DFT results

SnMoO7Te (P1)
functional: DFT-r2SCAN
formation energy: -1.67 eV per atom

SiS3 (P1), nonmagnetic calculation
functional: r²SCAN+rVV10
formation energy: -0.55 eV per atom